| formula | case | functional | remark | result |
|---|---|---|---|---|
| gaseous TaEtCl4⁻ | doublet, anion of: tetrachloro(ethyl)tantalum | ωB97X-D3(BJ) | - | vibrational zero-point energy 1.884 eV |
| MFM capacitor of tetragonal (P4mm) BaTiO3 (001) with its Ir-terminated IrAl(001) top and bottom electrodes shorted | 17-cation-layer film, TiO2 termination, CsCl-structured IrAl strained to the film lattice, abrupt monodomain model | r²SCAN+rVV10 | the same calculation in HSE06 missed its lab check; the electrode is strained by up to 6.2%; carriers spilled into the film in r2SCAN+rVV10, so barriers and fields reflect a pinned band edge, not the interface | Φ_n (P pointing away from the interface) 0.27 eV; Schottky barrier for electrons Φ_Bn (P toward the contact) -0.26 eV; depth of the valence-band maximum below the electrode Fermi level (P away from the interface) 1.95 eV; hole barrier height for polarization directed toward the interface 2.48 eV |
| pair of neutral Hf and W atoms in vacuum | lowest potential curve found, separated-atom asymptote set to zero | scalar-relativistic ωB97M-V | not checked against measurements; lacks spin-orbit coupling, which matters here | interatomic potential energy U(r) at r = 1.8 Å 1.691 eV; interatomic potential energy U(r) at r = 2 Å -1.364 eV; interatomic potential energy U(r) at r = 2.2 Å -2.142 eV |
| amorphous oxide with a metal composition of In:Ga:Zn = 1:1:4 | O atom (bonded to 1 In, 1 Ga and 1 Zn at 1.84 to 2.13 Å), pristine, quenched model 4 | LAK on r²SCAN geometries | such values missed their lab check; a learned potential made the glass | NQCC C_Q for ¹⁷O 4.81 MHz |